{"compound": "amorphous In-Ga-Zn oxide (In:Ga:Zn = 2:3:1)", "system": "H atom (neighbours In at 1.80 Å (which has 5 O), Zn at 1.85 Å (4 O); nearest O at 2.54 and 2.57 Å) at interstitial H (charge -1; as H on metal; nearest metals In at 1.8 Å, Zn at 1.9 Å, Ga at 2.3 Å, In at 2.6 Å and In at 3.5 Å)", "method": "HSE06 on r2SCAN geometries", "remark": "such values missed their lab check, which had only other elements; a learned potential made the glass; usually not the lowest form at this charge; includes a lasting rearrangement of the glass", "C_Q (e²qQ/h) of ²H [MHz]": 0.042, "η (EFG)": 0.71}